First-principles data

MgSb4O8 (P-1) was studied in MACE-MPA-0 (machine-learned potential), where its lowest Γ-point phonon frequency excluding acoustic modes (imaginary reported as negative) equals -157.6 cm-1.

SrAg2Se2 (P-3m1) was studied in PBEsol, where its lowest Γ-point phonon frequency excluding acoustic modes (imaginary reported as negative) equals 49.99 cm-1.